Simulation summary

Q: What does GGA-PBEsol give for a bismuth atom occupying a selenium lattice site (Bi(Se)) in Ag2BeGeSe4 in I-4 (1 of 16 replaced)?
A: The theoretical ε(lowest unoccupied) − ε(highest occupied) is 0.000 eV.

Q: What does r²SCAN give for a neutral Sn-on-Se antisite (site 1 of 3) in Pb4Sn2Se3Te3 in P1 (24-atom cell)?
A: The theoretical ε(lowest unoccupied) − ε(highest occupied) is 0.000 eV.

Q: What does HSE give for a neutral vacancy on the indium sublattice (V(In)) (site 2 of 7) in In7PAsSb5 in P1 (28 atoms per supercell)?
A: The theoretical ε(lowest unoccupied) − ε(highest occupied) is 0.000 eV.

Task: estimate the optB86b-vdW result for neutral sulfur on the selenium site (S(Se)) in Sb4SSeTe4 in R3m (40 atoms per supercell).
Answer: theoretical ε(lowest unoccupied) − ε(highest occupied) 0.148 eV

Task: estimate the HSE result for an aluminum atom occupying a mercury lattice site (Al(Hg)) in HgRbSbSe3 in P2_1/c (1 of 4 replaced).
Answer: theoretical ε(lowest unoccupied) − ε(highest occupied) 0.000 eV

Q: What does LDA give for a neutral vacancy on the hafnium sublattice (V(Hf)) (site 1 of 2) in Hf3GeO8 in P2/m (24 atoms per supercell)?
A: The theoretical ε(lowest unoccupied) − ε(highest occupied) is 0.000 eV.

Task: estimate the HSE result for a bismuth atom occupying a germanium lattice site (Bi(Ge)) in Si2GeSn in P-3m1 (1 of 8 replaced).
Answer: theoretical ε(lowest unoccupied) − ε(highest occupied) 0.000 eV

Q: What does LDA give for InAl3AsSb3 in Pm?
A: The theoretical ε(lowest unoccupied) − ε(highest occupied) is 0.139 eV.